formula & case & method & lower bound on ν‡ (imaginary mode, absolute value) [1/cm] \\
\hline
α-cristobalite SiO$_2$(101) surface with a single-silanol density of 4.9 nm⁻² & reaction O-InMe2* + H2O → O-InMe(OH)* + CH4 (co-reactant's ligand exchange; following O-H* + InMe3 → O-InMe2* + CH4; the grafted In is bonded to one O and one OH of the surface), 1.63 nm² slab cell & r²SCAN+rVV10 & 1093 \\